Calculated properties

compound & symmetry & case & functional & remark & result \\
\hline
Sn:HfO2 in the non-polar Pbcn phase, 6.25% Sn on cation sites & - & in-plane lattice fixed to the polar phase's (001) plane at 0% biaxial strain, most stable orientation of this phase, one Hf30Sn2O64 special quasirandom structure & r²SCAN+rVV10 & - & crystal volume per cation-sublattice site 36.83 Å3; mean in-plane stress (tensile positive) 5.2 GPa \\
fluorinated bixbyite In2O3(111), with 3.4 F per nm² & - & ligand transfer F* + HBr → Br* + HF, which hands Br to a top In atom (originally bonded to 3 O and 3 F), 1.78 nm² cell & HSE06-D3(BJ)//r²SCAN+rVV10 & not checked against measurements; the reagent may bind far more strongly at the surface's O & adsorption energy of the unreacted molecule (negative = exothermic) -0.27 eV \\
clean m-HfO2(001) & - & F atom (bonded to W, and to 2 Hf of the surface; one of 2 alike) of intact adsorbed WF6, adsorbed at an areal density of 0.95/nm² & r²SCAN on r²SCAN+rVV10 geometries & the surface is metastable, as it has a lower form; at best metastable, as a reacted form is lower; a bond of the surface opens & net Bader charge of the fluorine atom in the ground state -0.74 e; atoms-in-molecules (AIM) charge on F with the core vacancy present and its charge counted -0.04 e; ΔN_Bader of the adsorbate (core-hole state minus ground state, overestimates charge transfer) 0.24; max–min spread in initial-state F 1s chemical shifts among like atoms 0.06 eV \\
gaseous MoCl(CO)4 & - & name: tetracarbonylchloromolybdenum & binary-encounter-Bethe (BEB) theory on G0W0 levels//ωB97X-D3(BJ) & not checked against measurements & σ_max (total electron-impact ionization) 20.9 Å²; position of the maximum in the electron ionisation cross-section 82 eV \\
TiO2-terminated (001) face of tetragonal SrTiO3, bare to begin with, after each of 5.0 O per nm² is replaced by 2 Br & - & reaction O(surface) + Br2(g) → 2 Br(surface) + 1/2 O2(g), 1.21 nm² slab cell & r²SCAN+rVV10 & not checked against measurements; a rebuilt layer, which a real surface needn't reach & mean energy change of the reaction on going from zero to this coverage -0.04 eV \\
N3 Nb4 & I4/mmm & Sn diffusion by exchange with a vacancy, replacing niobium, with a niobium-site vacancy as its partner & optB86b-vdW on r²SCAN geometries & the same calculation in r2SCAN missed its lab check & Q at fixed vacancy concentration 2.89 eV \\
aqueous cleavage of the Si-O bond of SiF-O at a corner of the cube Si8O12, whose other corners bear H (a cluster model of SiO2) by acid hydrolysis with H3O⁺ & - & associative attack at 1 molar etchant, with 3 more water molecules included explicitly & PBE0-D3(BJ)/SMD//B3LYP-D4 & this method missed its lab check; the change with temperature is unreliable; probably too high, as the hydronium must stay beside the bond & log10 of the reaction rate per bond in 1/s from the Eyring equation at 80 °C with 1 M etchant -4.7; log10 of the reaction rate per bond in 1/s from the Eyring equation at 160 °C with 1 M etchant -3.4 \\
Hf1 O4 Zr1 & Pc & V_O-Sc_Hf, at an O site coordinated by 2 Hf and 2 Zr (mean distance 2.19 Å), magnetic moment 0 μB in charge state -1 and 1 μB in charge state -2 & HSE06 & the pair isn't bound at some charges; the host also self-traps holes; such values missed their lab check & 0 K emission peak width (FWHM) for capture of a VBM hole by the -2 charge state 0.49 eV \\
amorphous gallium-zinc oxide (5:1 Ga:Zn) & - & Ga atom (bonded to 4 O; 3.82 Å from the defect) at an O vacancy holding two H (charge 0; as two H on metals; the missing O was bonded to 2 Ga and 1 Zn; nearest metals Ga at 1.7 Å, Ga at 1.9 Å, Zn at 2.0 Å, Ga at 3.0 Å and Ga at 3.2 Å) & r2SCAN & such values missed their lab check; a learned potential made the glass & ⁷¹Ga QCC (C_Q) -12.5 MHz; asymmetry parameter of the nuclear quadrupole interaction 0.60 \\
thermal ALD of Ru on Ru(10-15) using Ru(cymene)(chd) followed by O2 and then H2 & - & doses: 10 Pa for 2 s then 100 Pa for 10 s then 100 Pa for 10 s, with 5 s purges, chd: 1,3-cyclohexadiene, cymene: p-cymene & a mean-field microkinetic model on r²SCAN+rVV10//rev-vdW-DF2 (worse than guessing on published processes) & this model missed its lab check; every site acts as a step edge in the model; the precursor already loosens a ligand as it lands; the model has no sink for the precursor's carbon, so any that stays limits growth; no growth of Ru; that may be false, as this functional puts deposition too far uphill & net Ru GPC at 100 °C 0.014 atoms/nm² \\
alpha-quartz SiO2 & P3_221 & Hf_Si-Ge_Si, charge -1, spin 1/2, about C1 symmetry, nucleus: Hf with 5 O at 1.92 to 2.55 Å, part of the defect, 3.14 Å from the atom with the most spin & PBEsol on HSE06 geometries & a lower, rearranged state exists & Voronoi spin population of the atom 0.004 electrons \\
β-Si3N4(0001) slab with 6.0 Cl atoms and 6.0 NH groups per nm² & - & recoil ejection of SiCl from the surface, whole SiCl group kicked along the outward surface normal, 3 Si–N bonds to the surface, group's Si atom 1.80 Å below the topmost atom, 1.50 nm² cell, 0 K & RPBE on r²SCAN geometries & not checked against measurements & E_removal (neutral SiCl to infinite separation, unrelaxed) 11.23 eV \\
hydroxylated monoclinic ZrO2 (001) surface with 7.5 bridging OH/nm², after uptake of 0.9 HCl/nm² & - & 1.07 nm² slab cell & r²SCAN+rVV10 & - & nbb,broken per simulation cell 0 \\
Cu & Fm-3m & ordered alloy with Mn on 1 of 16 Cu sites, neutral Cu15Mn cell with Im-3m symmetry, [110] tension, lateral contraction and shears free to relax & r2SCAN & - & true stress at 1% elongation 1.37 GPa; true stress at 2.5% elongation 3.00 GPa; true stress at 5% elongation 4.63 GPa; true stress at 6.2% elongation 4.93 GPa; true stress at 6.9% elongation 4.96 GPa; true stress at 7.5% elongation 4.97 GPa \\
uncovered (111) face of iridium & - & band of the skeletal bend at N bonded to two C and two Ir (mixed with the rock of CH3 bonded to N; the highest in wavenumber of 3 such; one mode per cell) at the reacting site before the step NMe2* + H* → HNMe2 (earlier: HNMe2 dissociates at a bond to H), 1.0 nm² per periodic cell & rev-vdW-DF2 & such values missed their lab check in r2SCAN+rVV10 & harmonic vibrational frequency 512 1/cm \\
reaction Mo(N(CH3)2)4* → Mo(CH3NCH2)(N(CH3)2)3* + H* on Mo/Si-terminated tetragonal MoSi2(110) & - & - & rev-vdW-DF2 & - & length of the breaking C-H bond in the transition state 1.60 Å; magnitude of the imaginary vibrational wavenumber at the saddle point, slab kept rigid 947 1/cm; q_ads(TS), net Bader charge -0.86 e; E_ZPE(TS) − E_ZPE(IS) -0.16 eV \\